Task: estimate the HSE06 on r²SCAN geometries result for an O atom (bonded to 3 Ga at 1.86 to 2.03 Å) in amorphous indium gallium oxide with an atomic In:Ga ratio of 1:5 (melt-quench model no. 6, without defects) (remark: such values missed their lab check; a learned potential made the glass).
Answer: oxygen-17 quadrupolar coupling C_Q 4.21 MHz